[r2SCAN+U] ReTi5Ba2O14 (R-3m, rhombohedral): stabilisation energy of the lowest-energy order found (collinear or non-collinear) with respect to the candidate's own magnetic order = 18.1 meV per magnetic atom, non-collinear energy gain ΔE at fixed cell and atomic positions = 10.9 meV per magnetic atom, relative spin angle θ for the closest neighbors that are not collinear = 120 deg, noncollinear stabilization energy relative to the most stable collinear configuration = 10.9 meV per magnetic atom, energy gain of noncoplanar order over the lowest coplanar or collinear state = 0.0 meV per magnetic atom, stabilization energy of the lowest collinear or noncollinear state relative to the ferromagnet = 160 meV per magnetic atom
[r2SCAN+U+rVV10] Mn2NF3 (F-43m, cubic): stabilisation energy of the lowest-energy order found (collinear or non-collinear) with respect to the candidate's own magnetic order = 0.0 meV per magnetic atom, non-collinear energy gain ΔE at fixed cell and atomic positions = 0.0 meV per magnetic atom, noncollinear stabilization energy relative to the most stable collinear configuration = 0.0 meV per magnetic atom, energy gain of noncoplanar order over the lowest coplanar or collinear state = 0.0 meV per magnetic atom, stabilization energy of the lowest collinear or noncollinear state relative to the ferromagnet = 0.0 meV per magnetic atom, magnetization allowing for noncollinear spins = 1.05 T